Simulation summary

transition-state theory with Eckart tunneling on ωB97M-V//ωB97X-D3(BJ) predicts that the gas-phase oxidative addition RhH(PF3)3 + Si2H6 → RhH(SiH3)2(PF3)3 (remark: this method missed its lab check on rates; overstated, as the saddle lies below the reactants; may be far slower at low pressure) has a log10 of the rate constant in cm³ molecule⁻¹ s⁻¹ (100 °C, high-pressure limit) of -15.2, a log10 of the rate constant in cm³ molecule⁻¹ s⁻¹ (200 °C, high-pressure limit) of -15.2, a log10 of the rate constant in cm³ molecule⁻¹ s⁻¹ (300 °C, high-pressure limit) of -15.2 and a log10 of the rate constant in cm³ molecule⁻¹ s⁻¹ (400 °C, high-pressure limit) of -15.1. r2SCAN on HSE06 geometries predicts that vanadium incorporated on the Si sublattice in 3C-silicon carbide [#216] (3C polytype, charge -1, spin 1, about Td symmetry, nucleus: V with 4 C at 2.02 Å, part of the defect and with the most spin) (remark: transition-metal guests' couplings missed their lab check; the orbital term is left out, and may be large) has an isotropic ⁵¹V hyperfine coupling a of -16.1 MHz and an axial ⁵¹V hyperfine coupling b (A∥ = a + 2b) of 0.00 MHz. HSE gives the adsorbed Ni atom on suspended monolayer SnS with the puckered, black-phosphorus-like structure (remark: the same atoms are lower as another defect; an unsure charge correction; such values missed their lab check) a transition level above valence band (-1/-2) of 2.02 eV, a transition level below conduction band (-1/-2) of 0.21 eV and a transition level relative to the vacuum level (-1/-2) of -3.19 eV. ωB97M-V//ωB97X-D3(BJ) gives an intermediate of the gas-phase ligand exchange Ru(acac)2(CO)2 + BH3 → RuH(acac)(CO)2 + BH2OC(CH3)(CHC(CH3)(O)) (singlet, with both the old and the new bonds; acac: acetylacetonate) (remark: not checked against measurements) an enthalpy at 298 K relative to the separated reactants of -96.4 kJ/mol. r²SCAN predicts that dissolved Sb in Mo2C [Pbcn] (rich limits set by the pure elements or spontaneous vacancies, ignoring other compounds) (remark: this method missed its lab check; this route is in doubt) has an equilibrium activation energy of diffusion by Mo vacancies, from its most stable site (Mo-rich) of 4.53 eV and an equilibrium activation energy of diffusion by Mo vacancies, from its most stable site (C-rich) of 4.28 eV. binary-encounter-Bethe (BEB) theory on G0W0 levels//ωB97X-D3(BJ) gives gaseous Zr(OMe) (name: methoxozirconium) (remark: not checked against measurements) a total electron-impact ionization cross section at 50 eV of 11.9 Å², a total electron-impact ionization cross section at 70 eV of 11.9 Å², a total electron-impact ionization cross section at 100 eV of 11.1 Å², a total electron-impact ionization cross section at 200 eV of 8.51 Å², a total electron-impact ionization cross section at 500 eV of 4.91 Å² and a total electron-impact ionization cross section at 1000 eV of 2.96 Å². HSE06 (partly with r2SCAN force constants) + T-matrix and Boltzmann transport gives W on C's site in C [Fd-3m] (charge +2, W relaxed off the site, no free-carrier scattering, 1e20 defects/cm³) (remark: the same calculation in r2SCAN missed its lab check on dopants that give free carriers; from a small supercell, whose images affect the defect strongly) a lattice thermal conductivity at 200 K of 458 W/(m K), a lattice thermal conductivity at 400 K of 343 W/(m K) and a lattice thermal conductivity at 600 K of 332 W/(m K). r²SCAN predicts that an O atom (bonded to 2 In and 1 Ga; to 3 In without the defect; 2.40 Å from the defect) at interstitial H (charge -1; as H on metal; nearest metals In at 1.8 Å, In at 2.0 Å, Ga at 2.7 Å, In at 3.5 Å and In at 3.6 Å) in amorphous In-Ga oxide (In:Ga = 2:1) (remark: such values missed their lab check; a learned potential made the glass; usually not the lowest form at this charge; includes a lasting rearrangement of the glass) has a quadrupole coupling C_Q of ¹⁷O of 5.86 MHz and a field-gradient asymmetry η of 0.40. LAK on r2SCAN geometries predicts that an O atom (bonded to 1 Ga and 3 Zn; 3.15 Å from the defect) at an O vacancy holding one H (charge +1; as H on metal; the missing O was bonded to 4 Zn; nearest metals Zn at 1.9 Å, Zn at 2.0 Å, Zn at 2.0 Å, Zn at 2.4 Å and Zn at 3.1 Å) in amorphous Ga-Zn-O with Ga:Zn = 1:5 (remark: such values missed their lab check; a learned potential made the glass) has a quadrupole coupling C_Q of ¹⁷O of -2.14 MHz. DD-RSH-CAM predicts that the point defect Ir_In in AlAs4In3 [#215] (an ordered alloy) has a distance from the Ir atom to its nearest neighbour, As (charge +2) of 2.37 Å, a displacement of the Ir atom from the lattice site (charge +2) of 0.02 Å, a distance from the Ir atom to its nearest neighbour, As (charge +1) of 2.39 Å, a displacement of the Ir atom from the lattice site (charge +1) of 0.04 Å, a distance from the Ir atom to its nearest neighbour, As (charge -1) of 2.40 Å and a displacement of the Ir atom from the lattice site (charge -1) of 0.25 Å. HSE gives an O atom (bonded to 1 H at 0.98 Å, 1 Zn at 1.96 Å and 1 Ga at 1.99 Å; bonded to the added H; 1.7 Å into the amorphous InGaZnO4 from the interface) at Cu on Ga's site with added H (charge 0; spin moment 1 μB; 1.5 Å into the amorphous InGaZnO4 from the interface) in a stack of amorphous Al2O3 on amorphous InGaZnO4 (remark: one small model of the interface; includes a wider rearrangement of the stack) an intrinsic-atomic-orbital (IAO) charge of O (ground state) of -0.86 e. r²SCAN predicts that an added sulfur atom in amorphous TaN (in one cell, at the highest saddle of the easiest endless path, with nearby atoms N 1.61, Ta 2.33, Ta 2.34, Ta 2.80 Å away) (remark: a learned potential made the glass) has an imaginary vibrational frequency of S in the fixed host (lowest of three modes) of 94 cm⁻¹, a vibrational frequency of S in the fixed host (middle of three modes) of 461 cm⁻¹ and a vibrational frequency of S in the fixed host (highest of three modes) of 584 cm⁻¹.